First-principles data

r²SCAN gives the Y-Hf-Rh compound YHfRh₂ (P4/mmm) an ε_2 at 3 eV excluding the intraband (Drude) term of 9.8 and an ε_2 at 5 eV excluding the intraband (Drude) term of 12. r²SCAN predicts that monoclinic TaNi₃ has an ε_2 at 0.5 eV excluding the intraband (Drude) term of 45, an ε_2 at 0.75 eV excluding the intraband (Drude) term of 37, an ε_2 at 1 eV excluding the intraband (Drude) term of 34, an ε_2 at 1.25 eV excluding the intraband (Drude) term of 31, an ε_2 at 1.5 eV excluding the intraband (Drude) term of 29 and an ε_2 at 2 eV excluding the intraband (Drude) term of 29. r²SCAN gives Ba3Rh4Ge16 (I4/mmm) an ε_2 at 3 eV excluding the intraband (Drude) term of 15 and an ε_2 at 5 eV excluding the intraband (Drude) term of 9.1. r²SCAN predicts that the Ni-Pt-Ga compound NiPtGa (Pnma) has an ε_2 at 0.5 eV excluding the intraband (Drude) term of 52, an ε_2 at 0.75 eV excluding the intraband (Drude) term of 37, an ε_2 at 1 eV excluding the intraband (Drude) term of 39, an ε_2 at 1.25 eV excluding the intraband (Drude) term of 39, an ε_2 at 1.5 eV excluding the intraband (Drude) term of 30 and an ε_2 at 2 eV excluding the intraband (Drude) term of 21.